Calculated properties

We ran MACE-MPA-0 (machine-learned potential) on Zn substituting for Ga (site 4 of 5) in In3Ga5P7As [Pmm2] (1 in 10) and found that its substitution energy is 0.28 eV.

When a Pd_Zn center in cubic ZnTe (1 in 16) is calculated with PET-OMat-S (machine-learned potential), the substitution energy is 1.29 eV.

When a Ti_Mg center (3-fold site) in Mg3BN3 [P63/mmc] (1 in 24) is calculated with PBEsol, the substitution energy is 0.15 eV.

When O substituting for N (3-fold site) in W2N3 [P63/mmc] (1 in 24) is calculated with r2SCAN (remark: doubtful: it includes the strain energy of another functional's geometry), the substitution energy is -3.12 eV.

When a Cd_Al center (site 3 of 4) in Al9TaTi2 [P-1] (1 in 18) is calculated with r2SCAN-L (remark: doubtful: it includes the strain energy of another functional's geometry), the substitution energy is 1.52 eV.

When a Te_Se center (site 1 of 3) in Bi3AsSe3 [P21/m] (1 in 12) is calculated with PET-OMAD-S (machine-learned potential) (remark: doubtful: the cells may differ in a second way, such as a distortion that only some of them made, so their differences needn't come from the stated change), the substitution energy is 0.21 eV.

We ran r2SCAN+D3(BJ) on a S_O center (site 1 of 2) in InNa5O4 [Pmmn] (1 in 16) and found that its substitution energy is 1.22 eV.

When a Se_O center in alpha-PbO2-type GeO2 [Pbcn] (1 in 16) is calculated with PBEsol+D3(BJ) (remark: doubtful: it includes the strain energy of another functional's geometry), the substitution energy is 6.14 eV.

We ran MACE-MPA-0 (machine-learned potential) on a Sn_Sb center in Cu2Ba3Cs2Sb2S10 [P-1] (1 in 4) and found that its substitution energy is 0.02 eV.

When a Mo_Nb center (site 4 of 4) in Nb4Ta2C3 [Cm] (1 in 12) is calculated with PET-OMAD-S (machine-learned potential), the substitution energy is 0.52 eV.

We ran PBEsol on In substituting for Al (5-fold site) in LaAl3Si [I4mm] (1 in 15) and found that its substitution energy is 0.35 eV.

When a P_Te center (site 1 of 3) in CdMg2Te3 [Cc] (1 in 18) is calculated with r2SCAN+D3(BJ) (remark: doubtful: it includes the strain energy of another functional's geometry), the substitution energy is 2.13 eV.

When a Re_Pd center in MoSi2-type PdTi2 (1 in 9) is calculated with HSE06, the substitution energy is 0.56 eV.

We ran SOGGA on a Cl_As center in NiAs-type AlAs [P63/mmc] (1 in 18) (remark: doubtful: it includes the strain energy of another functional's geometry) and found that its substitution energy is -0.83 eV.

When a Cl_S center in SnSSe [P63mc] (1 in 8) is calculated with r2SCAN (remark: doubtful: it includes the strain energy of another functional's geometry), the substitution energy is -0.33 eV.

We ran PBEsol on a Mn_Cu center (site 1 of 2) in Cu3AsS4 [I-42m] (1 in 12) and found that its substitution energy is -0.15 eV.

We ran TM on Ni substituting for Mo in β-MoB2 [R-3m] (1 in 8) (remark: doubtful: it includes the strain energy of another functional's geometry) and found that its substitution energy is 2.28 eV.

When As substituting for N in Sc3InN2 [P63/mmc] (1 in 12) is calculated with MACE-MPA-0 (machine-learned potential), the substitution energy is 2.87 eV.

We ran r2SCAN on a Sc_Ca center in PtZnCaGe2 [I-4m2] (1 in 5) and found that its substitution energy is 0.33 eV.

We ran optB88-vdW on a Sb_Se center (next to 1 Mo and 2 Nb) in Mo3NbS6Se2 [Pm] (1 in 4) (remark: doubtful: it includes the strain energy of another functional's geometry) and found that its substitution energy is 1.76 eV.

We ran LDA on a W_Sn center in L12 SnPt3 [Pm-3m] (1 in 8) (remark: doubtful: it includes the strain energy of another functional's geometry) and found that its substitution energy is 1.15 eV.

When a Cu_Nb center in cubic SnNb3 (1 in 24) is calculated with PBEsol, the substitution energy is 0.57 eV.

When a Sc_Y center in hcp Y (1 in 36) is calculated with HSE06, the substitution energy is 0.15 eV.

We ran SevenNet-l3i5 (machine-learned potential) on a Cl_S center (site 2 of 4) in MnSb2S4 [P-1] (1 in 16) (remark: not the ground state; doubtful: it includes the strain energy of another functional's geometry) and found that its substitution energy is -0.30 eV.